Simulation summary

* Ru(PF₂)(PF₃)₂(a) → Ru(PF₃)₂(a) + PF₂(a) on the ruthenium (0001) surface: harmonic transition-state theory on rev-vdW-DF2 (remark: this method missed its lab check on barriers; a ligand is bound by another atom than usual) base-10 logarithm of the per-site reverse rate constant in s⁻¹ at 300 °C and unit coverages 8.2
* surface reaction SiCl₂I₂_ads → SiCl₂I_ads + I_ads on NiSi(010) terminated by both Ni and Si atoms (axis convention b < a < c): harmonic transition-state theory on RPBE//rev-vdW-DF2 base-10 logarithm of the per-site reverse rate constant in s⁻¹ at 300 °C and unit coverages 0.0, log10 of the reactive sticking coefficient at 300 °C -9.2
* dissociation of adsorbed RhCl(CO)₂ into adsorbed Rh(CO)₂ and Cl on Rh(111): harmonic transition-state theory on rev-vdW-DF2 (remark: this method missed its lab check on barriers; a ligand is bound by another atom than usual) base-10 logarithm of the per-site reverse rate constant in s⁻¹ at 300 °C and unit coverages 8.9
* reaction SiH3Cl* → SiH3* + Cl* on Si-terminated PtSi(011) (axes b < a < c) precovered with 6.3 Cl per nm², slab area 1.58 × 10⁻¹⁴ cm² per cell: harmonic transition-state theory on rev-vdW-DF2 (remark: this method missed its lab check on clean surfaces' barriers; the layer rearranges into a higher form than its reference, and a lower one may exist; the surface itself rearranges) base-10 logarithm of the per-site reverse rate constant in s⁻¹ at 300 °C and unit coverages 1.3
* Al(C₂H₅)₃Cl + RuCl(CO)₃ → Al(C₂H₅)₂Cl + Ru(C₂H₅)Cl(CO)₃ reaction with all species adsorbed on Al/Ru-terminated RuAl(110): harmonic transition-state theory on RPBE//rev-vdW-DF2 (remark: a ligand is bound by another atom than usual; a lower path, on which other bonds change too, may exist; the barrier may be far too high, as the path may not begin at the reactant's lowest pose; only an estimate, as no saddle converged) base-10 logarithm of the per-site reverse rate constant in s⁻¹ at 300 °C and unit coverages -15.2
* the reaction OH* → H* + O* on Ir(211) precovered with 9.1 O per nm², 1.09 nm² cell: harmonic transition-state theory on r2SCAN+rVV10//rev-vdW-DF2 (remark: the same calculation in rev-vdW-DF2 missed its lab check on clean surfaces' barriers; the layer rearranges into a lower form than its reference; the layer rearranges into a higher form than its reference, and a lower one may exist; the layer has a lower arrangement that the search missed; the search may have missed a lower arrangement of the layer) base-10 logarithm of the per-site reverse rate constant in s⁻¹ at 300 °C and unit coverages 7.2